Computed values

| Crystal | Case | Theory | Share of the mode's kinetic energy (on the defect's B) | Share of the mode's kinetic energy (on an N 1.61 Å from the defect's B) | Share of the mode's kinetic energy (on an N 1.60 Å from the defect's B) | Share of the mode's kinetic energy (on an N 1.65 Å from the defect's B) | Angle of the motion from the c axis (for the defect's B) [degrees] |
|---|---|---|---|---|---|---|---|
| GaN | interstitial nitrogen neighboring boron incorporated on the gallium sublattice, charge +1, Cs symmetry, local vibrational mode: the 3rd highest of 8 | r²SCAN | 0.52 | 0.09 | 0.09 | 0.07 | 90 |